{"compound": "dititanium nitride", "space_group": "Cmcm", "system": "(012) facet", "method": "r2SCAN", "surface energy [J/m²]": 2.03}
{"compound": "Lu(SH)S", "space_group": "Cmc21", "method": "HSE06", "calculated band gap [eV]": 2.96}